DFT results

## NbPt₃ (P6₃/mmc)
PET-OMat-S (machine-learned potential) results
bulk modulus: 237 GPa

## Ti₂PtPd₃ (Pmm2)
PBEsol results
bulk modulus: 198 GPa

## AgCu₂AlS₄ (I4̄2m)
PBEsol results
bulk modulus: 86 GPa

## VNbCN (I4₁md)
PBEsol results
bulk modulus: 310 GPa